compound; space group; case; method; remark; result
InAg6Sr2; P-3m1, No. 164; -; r²SCAN; -; mean atomic volume 23.2 Å^3/atom
Si5C3; I-42m, No. 121; -; PET-OMAD-S+D3(BJ) (machine-learned potential); -; ΔEf 0.02 eV per atom
Al2CuCo3; P4mm, No. 99; -; HSE06; doubtful: it includes the strain energy of another functional's geometry; ΔEf -0.24 eV per atom
Fe2Pt; Pnma; neutral Pt-on-Fe antisite (site 2 of 2), 24-atom cell, Pt-rich; PET-OMat-S (machine-learned potential); -; E_form -0.61 eV
Hf6Ga2N; P-3m1; -; rVV10; -; "electronic density of states near the Fermi level (within about 0.4 eV) 0.823 states/eV per atom; maximum phonon frequency at Γ (simulation cell) 476.5 cm-1"
CuPt5Mg4 (101) surface; P4/mmm, No. 123; thickness t = 11.6 Å; r²SCAN; -; surface energy σ 1.89 J m⁻²
Ni4Pt3Co2Fe3; Pm, No. 6; -; PBEsol; -; "electronic density of states near the Fermi level (within about 0.4 eV) 0.857 states/eV per atom; spin polarization near the Fermi level -43.89 %; largest local magnetic moment (spin contribution) 2.916 μB"
AlFe3Si2 (110) surface; P4/mmm, No. 123; thickness t = 5.8 Å; r²SCAN; doubtful; surface energy σ 2.07 J m⁻²
zinc-blende InSb; F-43m; Ca substituting for In, 1 in 16; PBEsol; -; ΔE_sub -0.24 eV
MgScPdNi; F-43m; neutral Pd-on-Sc antisite, 32-atom cell, from the pure elements; LDA; doubtful: it includes the strain energy of another functional's geometry; E_form 1.17 eV
CaMgSbI; R-3m; sheet, 1 layer; HSE12+SOC; -; CBM effective mass 0.25 m_e
Zn7Pd2Sc3; C2/m, No. 12; neutral antisite Sc on the Zn sublattice (Sc_{Zn}) (site 2 of 3), supercell of 36 atoms; SOGGA; -; electronic density of states near the Fermi level (within about 0.4 eV) 0.753 states/eV per atom